Computed values

According to r2SCAN, B2 PtAl [Pm-3m] has a density of 12.79 g/cm³, a mean distance to the nearest neighbour of 2.656 Å, a lattice constant a of 3.066 Å and a mean distance from the Pt site to its 8 nearest neighbours of 2.656 Å. Measurements on PtAl (P213) find a density of 12.8 g/cm³ (X-ray).
At the r2SCAN level, V5Pb [Cmmm] shows a density of 8.614 g/cm³, a mean distance to the nearest neighbour of 2.549 Å, a lattice constant a of 4.404 Å, a lattice constant b of 12.51 Å, a lattice constant c of 3.232 Å and a mean distance from the Pb site to its 14 nearest neighbours of 2.908 Å.